Computed values

compound	method	remark	result
Sn-Zn-Ga-O glass (cation ratio Sn:Zn:Ga = 39:39:22)	r²SCAN with HSE06's shift	a learned potential made the glass	RI at 633 nm 2.039
Nb-Hf-Zr-O glass (cation ratio Nb:Hf:Zr = 36:34:30)	r²SCAN+rVV10	a learned potential made the glass	density ρ 6.265 g cm⁻³; elastic modulus (E) 100 GPa; ⟨CN_cation⟩ 6.10; mean bond length ⟨d⟩ 2.067 angstrom; formation energy -3.35 eV atom⁻¹
La-Hf-Ti-Al-O glass (cation ratio La:Hf:Ti:Al = 34:31:19:16)	r²SCAN+rVV10	a learned potential made the glass	density ρ 6.409 g cm⁻³; elastic modulus (E) 109 GPa; ⟨CN_cation⟩ 6.14; mean bond length ⟨d⟩ 2.204 angstrom; formation energy -3.61 eV atom⁻¹
germanium-arsenic-tellurium glass (27 at.% Ge, 31 at.% As and 42 at.% Te)	r²SCAN with HSE06's shift	a learned potential made the glass	RI at 1550 nm 4.178
IGZO glass (Zn:In:Ga = 64:30:6)	r²SCAN	a learned potential made the glass	total dielectric constant (electronic + ionic) 13.2
amorphous Al35Sn31In20Ga14 oxide	r²SCAN	a learned potential made the glass	total dielectric constant (electronic + ionic) 11.5
amorphous Si65Na30Zn5 oxide	r²SCAN	a learned potential made the glass	total dielectric constant (electronic + ionic) 5.44
Al-Ti-Hf-O glass (cation ratio Al:Ti:Hf = 69:16:15)	r²SCAN with HSE06's shift	a learned potential made the glass	computed E_g (Tauc) 4.51 eV; RI at 633 nm 1.883
Sn-Mg-In-Ga-O glass (cation ratio Sn:Mg:In:Ga = 57:24:11:8)	r²SCAN with HSE06's shift	a learned potential made the glass	RI at 633 nm 2.006
amorphous Zn80In15Ga5 oxide	r²SCAN with HSE06's shift	a learned potential made the glass	RI at 633 nm 2.125
Si0.482C0.518:H glass (44 at.% H, ρ = 2.104 g/cm³)	r²SCAN+rVV10	a learned potential made the glass	elastic modulus (E) 125 GPa; mean bond length ⟨d⟩ 1.878 angstrom; formation energy -0.0494 eV atom⁻¹; hydrostatic pressure P 2.3 GPa
B20.6Si20.6O32.4N26.5 glass	r²SCAN+rVV10	a learned potential made the glass	density ρ 2.293 g cm⁻³; elastic modulus (E) 96.2 GPa; ⟨CN_cation⟩ 3.46; mean bond length ⟨d⟩ 1.569 angstrom; formation energy -1.87 eV atom⁻¹